First-principles data

| formula | space group | system | functional | remark | result | measured |
|---|---|---|---|---|---|---|
| Al2O3 | P63/mmc | at 8 GPa | DD-r2SCANH | - | calculated smallest direct gap 8.377 eV | Al2O3 (α, R-3c) at ambient pressure: band gap 8.8 eV (300 K) |
| VTiCN | P2/m | - | PBEsol | without LO-TO splitting | highest zone-center phonon frequency 724 cm-1 | - |
| LiMoOsAl | F-43m | +1.2% biaxial strain in the (001) plane | PBEsol | - | lowest optical phonon at the zone centre (negative if imaginary) 182.7 cm⁻¹ | - |
| Co3Si | Pm-3m | +1.5% biaxial strain in the (111) plane | PBEsol+DMFT | - | largest lasting moment of a d shell in the paramagnet 0.472 μB; largest instantaneous moment of a d shell 1.491 μB; mass enhancement of the quasiparticles 1.821 | - |
| MgCd2STe2 | P3m1 | - | r2SCAN | - | volume 31.0 Å³/atom | - |
| LaAlGa2 | P-3m1 | - | PBEsol | without LO-TO splitting | highest zone-center phonon frequency 285 cm-1 | - |
| L12 PtPd3 | - | -3% biaxial strain in the (001) plane | PET-OMat-S (machine-learned potential) | - | volume 15.1 Å³/atom | - |
| Nb5Mo | Cmmm | - | RPA@r2SCAN | - | formation energy -0.04 eV/atom | - |
| ordered HgAl1.5Ga0.5Se2 | Cm | - | PBEsol | - | mean electronic relative permittivity 7.678; long-wavelength refractive index (mean over directions) 2.771 | - |
| GaAl2As3 | P3m1 | - | r2SCAN | - | calculated smallest direct gap 1.590 eV | - |
| Ti2N2O | I4/mmm | - | r2SCAN | doubtful | mean electron effective mass 0.32 m_e | - |
| HfZrN2O | I4mm | - | SCAN+rVV10 | doubtful | mean electron effective mass 0.35 m_e | - |
| NaTaOCl4 | C2 | -0.8% biaxial strain in the (100) plane | rVV10 | - | lattice constant a 12.40 Å; lattice constant b 3.849 Å; lattice constant c 6.815 Å; density 3.849 g/cm³; mean distance to the nearest neighbour 2.362 Å; shortest distance from O to its first shell of neighbours 1.923 Å | - |
| Zr2SiAsTe2 | P-4m2 | +1.5% biaxial strain in the (001) plane | r2SCAN+rVV10 | - | density of states within about 0.2 eV of the Fermi level 0.225 states/eV per atom; energy relative to the unstrained cell 5.523 meV/atom; mean in-plane stress, positive in tension 2.528 GPa | - |
| ZrMoTiTe6 | R3 | - | vdW-DF-cx | - | density of states within about 0.4 eV of the Fermi level 0.611 states/eV per atom; spin polarisation near the Fermi level 0.85 %; largest spin moment on one atom 0.985 μB | - |
| ordered Mg0.25Cd0.5Hg0.25S | P3m1 | - | LDA | - | calculated smallest direct gap 0.722 eV | - |
| V5Ag | P2/m | - | HSE12 | - | density of states within about 0.4 eV of the Fermi level 0.515 states/eV per atom | - |
| AgZnPO4 | I-4 | -1.6% biaxial strain in the (001) plane | PBEsol | - | static dielectric constant 7.0 | - |
| Sc3Bi2Te | C2/m | - | LDA | - | density of states within about 0.4 eV of the Fermi level 0.452 states/eV per atom | - |
| Cs2PdH2 | I4/mmm | - | TM | - | mean electron effective mass 0.37 m_e | - |
| FeCd2Ag | P4/mmm | +3% biaxial strain in the (001) plane, other dimensions held | MACE-MPA-0 (machine-learned potential) | without LO-TO splitting | highest zone-center phonon frequency 162 cm-1 | - |
| Ni3AgAu2In6 | R-3 | - | r2SCAN | without LO-TO splitting | highest zone-center phonon frequency 221 cm-1 | - |
| ordered Fe5Si0.5Ge0.5 | C2/m | - | HSE06 | - | density of states within about 0.4 eV of the Fermi level 0.246 states/eV per atom; spin polarisation near the Fermi level -5.70 %; largest spin moment on one atom 3.075 μB | - |
| In4Al2AsSb5 | P3m1 | -1% biaxial strain in the (0001) plane | PET-OMat-S (machine-learned potential) | - | energy relative to the unstrained cell 1.897 meV/atom; mean in-plane stress, positive in tension -0.909 GPa | - |
| Ga2Te5 (digallium pentatelluride) | I4/m | +2.4% uniaxial strain along [001] | r2SCAN | - | lowest optical phonon at the zone centre (negative if imaginary) 64.91 cm⁻¹; mean electronic relative permittivity 12.03; long-wavelength refractive index (mean over directions) 3.468 | - |
| SnHg2Zn2Te5 | R3m | - | r2SCAN+D3(BJ) | - | formation energy -0.24 eV/atom | - |
| SrMoF6 | R-3 | - | optB88-vdW | - | net magnetic moment 0.25 μB/atom | - |
| Li2La4Pd3Pt3 | I4/mmm | - | PBEsol | without LO-TO splitting | highest zone-center phonon frequency 382 cm-1 | - |
| LaAu4 | I4/mmm | - | PET-OMat-S (machine-learned potential) | - | lowest optical phonon at the zone centre (negative if imaginary) 20.60 cm⁻¹ | - |
| ordered Ga0.2Al0.8Sb | R3m | - | GAM | - | volume 31.0 Å³/atom | - |
| ordered GaSb0.75As0.25 | R3m | - | PBEsol | without LO-TO splitting | highest zone-center phonon frequency 247 cm-1 | - |
| rucklidgeite (PbBi2Te4) | - | - | r2SCAN+rVV10 | - | density 7.749 g/cm³; mean distance to the nearest neighbour 3.132 Å; lattice constant a 4.443 Å; mean distance from the Pb site to its 6 nearest neighbours 3.221 Å | density 7.93 g/cm³ (trigonal, X-ray density), a = 4.439 Å (trigonal) |